- Sn_4 cluster on the bare buckled-dimer Ge(100) surface in its p(2×2) cell, lowest flat-lying form: r2SCAN+rVV10 (remark: the flat form isn't level) minimum intra-cluster Sn-Sn bond length 3.10 Å, closest contact with a surface Ge atom 2.71 Å, net atomic charge summed over the cluster, Bader method 0.92 e, net spin magnetisation of the cluster by Hirshfeld partitioning 0.0 μB, cluster–support adhesion energy, E_adh (gas-phase cluster fixed in the adsorbed geometry as reference, positive for binding) 7.65 eV
- a-SiOCN (11 at.% H, Si40O40N18C10H14 supercell), reaction Si-N + HBr → Si-Br + H-N of one molecule with one Si-N bond, at one 1.74 Å bond picked as typical, with the attacked Si bonded to 3 O and 1 N, and the leaving N to 1 H and 2 Si at angles of 107° and 139° to the bond, with the molecule beside it, before it reacts: r2SCAN+rVV10 (remark: the glass is a bond-switching model) Bader charge on Si at the site of attack 3.22 e, atoms-in-molecules (AIM) net charge of the leaving nitrogen -1.96 e, partial charge (Bader) on the molecule's Br -0.24 e, AIM charge on the hydrogen atom being transferred 0.25 e
- monoclinic zirconium(IV) oxide (P21/c), F interstitial neighboring substitutional Ge on the Zr site, charge 0, spin 1/2, about C1 symmetry, nucleus: Zr with 7 O at 2.08 to 2.36 Å and 1 F at 2.15 Å, 2.21 Å from the atom with the most spin: PBEsol on HSE06 geometries (remark: a lower, rearranged state exists) atomic spin population (Voronoi partitioning) -0.010 electrons
- amorphous GeO2 network, one H2 molecule: PBE0-D3(BJ) on r2SCAN+rVV10 geometries (remark: not checked against measurements; a learned potential made the glass; in some cells one of the path's saddles is unconfirmed, so the barrier may be too low, or the top is approximate, as no saddle converged) 5-cell median of the bottleneck energy on the easiest permeation path through the glass, relative to the permeant in vacuum 0.20 eV, 5-cell median of the bottleneck energy on the easiest diffusion path through the glass, relative to the most stable site 0.36 eV
- interstitial O near the interface of SiO2 on the polar faces of 4H-SiC, 0.6 Å into the amorphous SiO2 from interface 2, the C face, (000-1), of 4H-SiC against SiO2, bonded to 1 C + 2 Si at charge +2, bonded to 2 Si at charge -2: hybrid DFT (HSE06) (remark: one site in one model; one charge is only metastable; this method missed its lab check; includes rebonding) vertical transition level for charge +1 to 0 above the VBM of 4H-SiC 1.35 eV, E(q = 0, geometry of q = +1) − E(q = 0, relaxed geometry) 2.28 eV, mass-weighted displacement ΔQ between charge states +1 and 0 12.6 amu^½ Å
- clean tantalum (110) surface, ordered monolayer of the thiol C6H5F9S (R-SH → RS* + ½ H2, R = 1H,1H,2H,2H-perfluorohexyl), 2.61 molecules per nm², 1 per cell: rev-vdW-DF2 (remark: this kind of calculation missed its lab check; such tilts were far too large) chain tilt with respect to the substrate normal 59 °
- (111)-oriented SrF2 surface, reaction SrBr* + F* + SiBr4(g) → SrBr2* + SiFBr3(g) at a top Sr atom (originally bonded to 7 F), 1.29 nm² cell: RPBE//r2SCAN+rVV10 (remark: not checked against measurements; a state may be metastable) reaction energy of ligand uptake -0.39 eV
- reaction Ti(CH3)2Cp2* → Ti(CH2)(CH3)Cp2* + H* on Si-terminated C54-TiSi2(111) precovered with 2.8 (Cp) per nm², 1.82 nm² cell: harmonic transition-state theory on RPBE//rev-vdW-DF2 (remark: the layer rearranges into a higher form than its reference, and a lower one may exist; any barrier to entering the layer is left out; may be too fast, as any rise to the separated fragments isn't counted) log10 of the reactive uptake coefficient at 300 °C, excluding site blocking by the layer -27.4
- gaseous SiCl(OMe)3, name: chlorotrimethoxysilane: binary-encounter-Bethe (BEB) theory on G0W0 levels//ωB97X-D3(BJ) (remark: not checked against measurements) 12 eV total electron ionisation (EI) cross-section 0.138 Å², 15 eV total electron ionisation (EI) cross-section 1.84 Å², 20 eV total electron ionisation (EI) cross-section 5.90 Å², 30 eV total electron ionisation (EI) cross-section 12.4 Å², 50 eV total electron ionisation (EI) cross-section 18.2 Å², 70 eV total electron ionisation (EI) cross-section 19.7 Å²
- Al3 Ni2 (P-3m1), D513 structure, in shear on (11-20) along [0001], other stresses relaxed: DFT (r2SCAN) (remark: the indices depend on the axes' setting, which may be turned 180° about c from the usual one) E_strain at shear strain γ = 1.4% 0.9 meV atom⁻¹, E_strain at shear strain γ = 3.5% 5.3 meV atom⁻¹, E_strain at shear strain γ = 7% 20.8 meV atom⁻¹, E_strain at shear strain γ = 10.5% 45.6 meV atom⁻¹, E_strain at shear strain γ = 14% 78.6 meV atom⁻¹, E_strain at shear strain γ = 17.5% 118.1 meV atom⁻¹
- NbSi2 (P6222), dissolved Rh, rich limits set by the pure elements or spontaneous vacancies, ignoring other compounds: PBEsol on r2SCAN geometries (remark: the same calculation in r2SCAN missed its lab check; this route is in doubt) Q (V_Nb mechanism, equilibrium, Nb-rich, from the most stable site) 9.11 eV, activation energy for Nb-vacancy-mediated diffusion at equilibrium under Si-rich conditions, referenced to the most stable site 6.52 eV
- gallium zinc oxide (amorphous, 2 Ga per 1 Zn), Ga atom (bonded to 4 O; 2.43 Å from the defect) at interstitial H (charge +1; as a hydroxyl; nearest metals Ga at 2.4 Å, Zn at 2.5 Å, Zn at 2.6 Å, Ga at 2.8 Å and Ga at 3.1 Å): HSE06 on r2SCAN geometries (remark: such values missed their lab check; a learned potential made the glass) quadrupole interaction constant C_Q of the ⁷¹Ga nucleus -19.5 MHz
- reaction (MeCp)* → cyclo[C(CH2)CHCHCHCH]* + H* on Si-terminated HfSi(210) (axes b < c < a): RPBE//rev-vdW-DF2 (remark: not checked against measurements) reaction energy with each species adsorbed separately 0.50 eV
- hexagonal lanthanum sesquioxide, substitutional Ti on the La site, net spin 1 μB at charge +2 and 0 μB at charge +1: DFT (r2SCAN) (remark: one charge would lose its carrier to a band; such energies were too low in their lab check) vertical emission energy for radiative electron capture at charge state +2 3.42 eV
- gallium monoarsenide (F-43m), Cu_Ga at the perfect screw dislocation, Burgers vector 1/2⟨110⟩, line along ⟨110⟩, core structure: glide set, reconstructed with a double period, one defect per 16.0 Å of line: DFT (r2SCAN) (remark: not checked against measurements) ε(0/-1) − E_VBM,bulk at the core 0.46 eV, ε(-1/-2) − E_VBM,bulk at the core 0.64 eV, charge transition level ε(+1/0) in the bulk, relative to the VBM 0.01 eV, charge transition level ε(0/-1) in the bulk, relative to the VBM 0.12 eV, charge transition level ε(-1/-2) in the bulk, relative to the VBM 0.40 eV
- Sc(cyclo[CCHCHCHCH]) adsorbed on Al/Sc-terminated Al3Sc(111) precovered with 6.9 Sc per nm², 1.16 nm² cell: r2SCAN+rVV10//rev-vdW-DF2 (remark: the same calculation in rev-vdW-DF2 missed its lab check on clean surfaces; may include the slab's own magnetism) ΔEf (vs. Sc(s), CH4(g), H2(g)) 3.61 eV, ΔΔE_ads vs. clean surface (positive = weaker binding) -1.10 eV
- aluminium nitride, substitutional Ge on the Al site neighboring substitutional B on the Al site, charge -1: DFT (r2SCAN) Q_N (Bader, single atom at r = 3.6 Å from the defect centre) -2.24 e, Q_Al (Bader, single atom at r = 3.7 Å from the defect centre) 2.41 e, mean Bader charge per atom for 2 N atoms lying 3.7 Å from the defect center -2.41 e, mean Bader charge per atom for 2 Al atoms lying 3.8 Å from the defect center 2.41 e, Q_Al (Bader, single atom at r = 4.0 Å from the defect centre) 2.41 e, mean Bader charge per atom for 2 Al atoms lying 4.3 Å from the defect center 2.41 e
- reaction Sc(Me-amd)Cp2(g) + 1/3 Si3H8(g) → ScSi(s) + 2 CpH(g) + C2H4(g) + 2 HCN(g) + 11/6 H2(g), Me-amd: N,N'-dimethylacetamidinate: r2SCAN+rVV10//rev-vdW-DF2 (remark: this method missed its lab check, putting depositions too far uphill) reaction energy (electronic) 7.00 eV, reaction Gibbs energy at 200 °C with all gaseous species at partial pressures of 1 bar 2.79 eV, reaction Gibbs energy at 300 °C with all gaseous species at partial pressures of 1 bar 2.02 eV, reaction Gibbs energy at 400 °C with all gaseous species at partial pressures of 1 bar 1.26 eV
- amorphous Ga2O3, H atom (of a hydroxyl; nearest O at 0.970 and 2.10 Å; its O has Ga at 1.98 Å (which has 5 O), Ga at 2.01 Å (5 O)) at interstitial H (charge -1; as a hydroxyl; nearest metals Ga at 2.4 Å, Ga at 2.5 Å, Ga at 2.8 Å, Ga at 3.0 Å and Ga at 3.0 Å): DFT (r2SCAN) (remark: such values missed their lab check, which had only other elements; a learned potential made the glass; metals trap two of the electrons; includes a lasting rearrangement of the glass) ²H C_Q 0.279 MHz, EFG tensor asymmetry 0.07
- indium gallium oxide (amorphous, 2 In per 1 Ga), O atom (bonded to 2 In and 2 Ga at 1.87 to 2.47 Å), defect-free, quenched sample 3: DFT (r2SCAN) (remark: such values missed their lab check; a learned potential made the glass; the sign means little, as η is near 1) oxygen-17 quadrupolar coupling C_Q 3.41 MHz, EFG tensor asymmetry 1
- amorphous In-Ga-Zn-O (In:Ga:Zn = 4:1:1), O atom (bonded to 4 In at 2.11 to 2.50 Å), defect-free, quenched sample 6: HSE06 on r2SCAN geometries (remark: such values missed their lab check; a learned potential made the glass) oxygen-17 quadrupolar coupling C_Q 1.96 MHz
- a free-standing (001) film of 6 cation layers cut from monoclinic (P21/c) ZrO2, 2×1 cell, bare, doped with 2 Ga for Zr and 1 O vacancy per 54 Å² cell, dopants in the middle layers: r2SCAN+rVV10 (remark: not checked against measurements; the doped film is only metastable) average ECN of Ga 4.25, average Ga bond length 1.909 Å, mean net atomic charge of Ga from Bader analysis 1.94 e, distance between the two closest Ga atoms 3.43 Å, minimum distance r_min from Ga to the O vacancy site 2.10 Å, mean per-bond change in bond vector at large distances from the dopants 0.14 Å
- non-crystalline Al2O3 confined between the (001) faces of two TiN electrodes, Al atom (bonded to 1 N at 1.81 Å and 3 O at 1.81 to 1.84 Å; bonded to the added N; 3.6 Å into the amorphous Al2O3 from the electrode's outer plane) at N on O's site (2.1 Å into the amorphous Al2O3 from the electrode's outer plane) in a stack: r2SCAN ΔSCF (remark: atoms' shifts narrowly missed their lab check; one small model of the interface; the stack has a lower, rebuilt form; the shift's zero is unsure by a few tenths of an eV; the frozen core made Al's shifts 12% off in test molecules) EB(Al 2p) − ⟨EB⟩(Al 2p in defect-free amorphous Al2O3, 3–5.5 Å from the metal) -0.69 eV
- amorphous In-Ga-Zn oxide (In:Ga:Zn = 2:1:3), In atom (bonded to 4 O; to 5 O without the defect; 2.53 Å from the defect) at an O vacancy with two H 3.6 and 3.9 Å away (charge +2; as one H on metal and a hydroxyl; the missing O was bonded to 1 In and 3 Zn; the metals nearest to the vacant site are Zn at 1.7 Å, Zn at 2.2 Å, Zn at 2.2 Å, In at 2.5 Å and Zn at 3.0 Å): DFT (r2SCAN) (remark: such values missed their lab check, which had only other elements; a learned potential made the glass) ¹¹⁵In NQCC (C_Q) 435 MHz, EFG tensor asymmetry 0.78